Simulation summary

Q: What does r2SCAN + SOC give for monoclinic SnNS [P2_1/c, monoclinic]?
A: The ni(900 K) is 6.8e+15 per cm³.